First-principles data

- Ir(111), with a quarter layer of O in fcc hollows (2×2), band of the O-H stretch of weakly hydrogen-bonded OH bonded to two Ir (one mode per cell) at the reacting site after the step Ru(EtCp)2 → C14H17Ru* + H* (Ru(EtCp)2 dissociates at a C-H bond of an ethyl's CH3), 1.0 nm² cell: GGA-PBEsol (remark: the product may have lower forms) mean bond distance of the stretching bonds 0.985 Å
- a-SiO2 with 4.1 surface OH sites per nm², band of the symmetric Mo-Cl stretch of Cl bonded to Mo (one mode per cell) at the reacting site after the step O-H* + O-MoOCl3* → (O)2MoOCl2* + HCl (earlier: MoOCl4 binds at O-H and loses Cl as HCl), A_cell = 1.5 nm²: GGA-PBEsol (remark: one small patch, and a learned potential made the glass; another conformer than in r2SCAN+rVV10; the product may have lower forms) mean bond distance of the stretching bonds 2.293 Å
- Si(100)-(2×1):H with one H bonded to each Si of every dimer, band of the symmetric C-H stretch of CH3 bonded to O (3 modes per cell) at the reacting site after the step Si-H* + Hf(OMe)4 → Si-Hf(OMe)3* + MeOH, A_cell = 1.2 nm²: GGA-PBEsol (remark: the product may have lower forms) mean bond distance of the stretching bonds 1.106 Å
- OH/H-terminated AlN(10-10) (one OH on each surface Al, one H on each surface N), band of the Al-O stretch of OH bonded to Al (mixed with the bend of OH bonded to Al; motion of the slab's own bonds; 4 modes per cell) at the reacting site before the step O-H* + HfCl4 → O-HfCl3* + HCl, A_cell = 0.9 nm²: HSE06-D3(BJ) mean bond distance of the stretching bonds 1.734 Å
- amorphous InGaZnO4 with 6.9 OH per nm², band of the Al-O stretch of O bonded to Al and two Zn (mixed with the skeletal bend at Zn bonded to four O; one mode per cell) at the reacting site before the step O-AlCl2* + H2O → O-AlCl(OH)* + HCl (earlier: AlCl3 monomer binds at O-H and loses Cl as HCl), 1.2 nm² cell: r²SCAN+rVV10 (remark: one small patch, and a learned potential made the glass) mean bond distance of the stretching bonds 1.727 Å, interatomic force constant along the bond axis, from the Cartesian Hessian 18.8 eV/Å², fraction of the band's vibrational character from the assigned motion 57 %
- hydroxylated monoclinic HfO2(-111), with 2.3 terminal OH and 2.3 bridging OH per nm², band of the antisymmetric Hf-O stretch of O bonded to three Hf and Mo (mixed with the antisymmetric Mo-F stretch of F bonded to Hf and Mo; the lower in wavenumber of 2 such; one mode per cell) at the reacting site after the step O-H* + MoF6 → O-MoF5* + HF, 1.3 nm² cell: rev-vdW-DF2 (remark: other bonds also changed, which the equation doesn't show; the product may have lower forms) mean bond distance of the stretching bonds 2.482 Å
- otherwise clean Si0.25Ge0.75(001)-2×1, band of the Si-H stretch of SiH bonded to two Ge and Si (one mode per cell) at the reacting site before the step H* + H* → H2(g) (at neighbouring atoms of two dimers in one row (Si-H and Si-H)), A_cell = 2.5 nm²: GGA-PBEsol mean bond distance of the stretching bonds 1.506 Å
- bare Ru(0001), band of the symmetric Ru-O stretch of O bonded to C and three Ru (mixed with the motion of the slab's own bonds; skeletal bend at Ru bonded to O and 9 Ru; one mode per cell) at the reacting site before the step OMe* → H2C=O* + H* (earlier: OMe is adsorbed alone), 1.0 nm² cell: GGA-PBEsol mean bond distance of the stretching bonds 2.136 Å
- bare Mo(110) surface, band of the C-H stretch of CH bonded to two C and two Mo (4 modes per cell) at the reacting site before the step C5H5* + H* → CpH (earlier: CpH dissociates at a bond to H), A_cell = 1.1 nm²: GGA-PBEsol mean bond distance of the stretching bonds 1.098 Å
- bare (0001) surface of hexagonal La2O3, band of the symmetric C-H stretch of CH3 bonded to N (one mode per cell) at the reacting site after the step SiMe3(NMe2) → SiMe3* + NMe2*, A_cell = 1.2 nm²: GGA-PBEsol (remark: the product may have lower forms) mean bond distance of the stretching bonds 1.114 Å
- β-Si3N4(0001) with 6.0 NH2/nm² and 6.0 NH/nm², band of the antisymmetric C-H stretch of CH3 bonded to C (4 modes per cell) at the reacting site before the step N-Hf(NH2)(NEtMe)2* + NH3 → N-Hf(NH2)2(NEtMe)* + HNEtMe (earlier: Hf(NEtMe)4 binds at N-H and loses NEtMe as HNEtMe, then NH3 replaces the grafted group's NEtMe with NH2, releasing HNEtMe), A_cell = 1.5 nm²: GGA-PBEsol mean bond distance of the stretching bonds 1.104 Å
- pristine Ge(001)(2×1), band of the antisymmetric Ge-H stretch of GeH3 bonded to Ge (2 modes per cell) at the reacting site after the step GeH4(g) → GeH3* + H* (at the two atoms of one dimer (bare Ge and bare Ge)), A_cell = 2.6 nm²: r²SCAN+rVV10 (remark: the product may have lower forms) mean bond distance of the stretching bonds 1.530 Å, interatomic force constant along the bond axis, from the Cartesian Hessian 15.7 eV/Å²
- bare Rh(111), band of the C-O stretch of O bonded to C and Rh (one mode per cell) at the reacting site after the step CoCp(CO)2 → Co(C5H5)(CO)* + CO*, 1.0 nm² cell: rev-vdW-DF2 (remark: the product may have lower forms) mean bond distance of the stretching bonds 1.244 Å
- bare W(110) surface, band of the Mo-Cl stretch of Cl bonded to Mo and W (one mode per cell) at the reacting site after the step MoCl4* → MoCl3* + Cl* (earlier: MoCl5 dissociates at its bond to Cl), A_cell = 1.1 nm²: r²SCAN+rVV10 (remark: the product may have lower forms) mean bond distance of the stretching bonds 2.387 Å, interatomic force constant along the bond axis, from the Cartesian Hessian 7.6 eV/Å², fraction of the band's vibrational character from the assigned motion 72 %
- zinc-blende ZnS(110), with one H2S for each top Zn, a third of them split into SH and H, band of the S-H stretch of weakly hydrogen-bonded SH2 bonded to Zn (the highest in wavenumber of 3 such; one mode per cell) at the reacting site before the step S-H* + SiMe3(NMe2) → S-SiMe3* + HNMe2, 1.2 nm² cell: r²SCAN+rVV10 mean bond distance of the stretching bonds 1.360 Å, interatomic force constant along the bond axis, from the Cartesian Hessian 21.7 eV/Å², H-bond contact distance between H and S 2.47 Å